First-principles data

1. silica (SiO2) (space group R32), gallium on the silicon site, substituted fraction x = 1/9: DFT (PBE) substitution energy E_sub 5.6 eV
2. ordered Hf0.6Zr0.4S0.6Se1.4 (space group P3m1), bromine on the sulfur site (site 3 of 3), substituted fraction x = 1/9: rVV10 substitution energy E_sub 0.4 eV
3. NiAl2 intermetallic (space group P-3m1), germanium on the aluminum site, substituted fraction x = 1/18: DFT-LDA substitution energy E_sub 0.4 eV
4. titanium nickel silicide (TiNiSi4) (space group P4/mmm), copper on the nickel site, substituted fraction x = 1/4: MACE-MPA-0 (machine-learned potential) substitution energy E_sub 1.5 eV
5. ordered Ta0.5Nb0.5WSe4 (space group Pmm2), bismuth on the selenium site (site 3 of 4), substituted fraction x = 1/16: r²SCAN+D3(BJ) substitution energy E_sub 2.1 eV
6. ordered MgZnSi0.5Ge0.5S4 (space group C2/m), indium on the zinc site, substituted fraction x = 1/4: r2SCAN meta-GGA substitution energy E_sub -0.2 eV
7. NbNi3 intermetallic (space group Pmmn), tantalum on the niobium site, substituted fraction x = 1/8: optB88-vdW (remark: doubtful: it includes the strain energy of another functional's geometry) substitution energy E_sub -0.2 eV
8. ordered Mg0.2Hg0.8S (space group Cm), indium on the mercury site (site 1 of 4), substituted fraction x = 1/12: PET-OMat-S (machine-learned potential) substitution energy E_sub -1.0 eV
9. Cu3Sn intermetallic (space group P63/mmc), zinc on the tin site, substituted fraction x = 1/6: r2SCAN meta-GGA (remark: doubtful) substitution energy E_sub -0.1 eV
10. ordered CoNiSi3.5Ge0.5 (space group Fmm2), indium on the silicon site (site 1 of 5), substituted fraction x = 1/14: r2SCAN meta-GGA substitution energy E_sub 1.6 eV
11. Sc3AlN4 (space group R-3m), Hg substituting for Al, 1 in 4: DFT (PBE) (remark: doubtful: it includes the strain energy of another functional's geometry) substitution energy E_sub 6.9 eV
12. SiGe11 (space group P3m1), Tl substituting for Si, 1 in 4: revPBE (remark: doubtful: it includes the strain energy of another functional's geometry) substitution energy E_sub 1.2 eV
13. copper gallium diselenide (CuGaSe2) (space group P3m1), aluminum on the gallium site, substituted fraction x = 1/9: PW91 (remark: doubtful: it includes the strain energy of another functional's geometry) substitution energy E_sub -0.6 eV
14. Ir2P (space group Fm-3m), Te substituting for P, 1 in 8: optB88-vdW (remark: doubtful: it includes the strain energy of another functional's geometry) substitution energy E_sub 3.9 eV
15. manganese(II) sulfide (MnS) (space group R-3m), antimony on the manganese site, substituted fraction x = 1/14: MACE-MPA-0 (machine-learned potential) substitution energy E_sub 1.6 eV
16. barium phosphide (Ba3P4) (space group Cc), yttrium on the barium site (site 2 of 2), substituted fraction x = 1/12: PET-MAD-S 1.6 (machine-learned potential) substitution energy E_sub 0.3 eV
17. tantalum (Ta) (space group Im-3m), substitutional niobium dopant, substituted fraction x = 1/32: DFT (PBE) substitution energy E_sub 0.0 eV
18. ordered W0.25Mo0.75S1.5Se0.5 (space group P3m1), antimony on the selenium site (next to 3 W), substituted fraction x = 1/6: PBE+D3(BJ) substitution energy E_sub 2.2 eV
19. ordered WGe0.5Si1.5 (space group P2/m), zinc on the germanium site, substituted fraction x = 1/4: rev-vdW-DF2 (remark: doubtful: it includes the strain energy of another functional's geometry) substitution energy E_sub 0.1 eV
20. CaZnO2 (space group P3m1), Y substituting for Ca (site 1 of 3), 1 in 12: vdW-DF-C09 (remark: doubtful: it includes the strain energy of another functional's geometry) substitution energy E_sub -1.0 eV
21. Pd6GeSi2 (space group P3), Bi substituting for Si (site 1 of 2), 1 in 6: PET-OMat-S (machine-learned potential) substitution energy E_sub 1.7 eV
22. tin platinum selenide (SnPtSe4) (space group P-3m1), nitrogen on the selenium site (next to 3 Pt), substituted fraction x = 1/16: PBE+D3(BJ) substitution energy E_sub 3.7 eV
23. Y2PF3 (space group Cmmm), C substituting for P, 1 in 4: vdW-DF-C09 (remark: doubtful: it includes the strain energy of another functional's geometry) substitution energy E_sub 3.4 eV
24. Sn2Si3Ge5 (space group Cm), P substituting for Ge (site 2 of 5), 1 in 15: r2SCAN meta-GGA (remark: doubtful) substitution energy E_sub 0.6 eV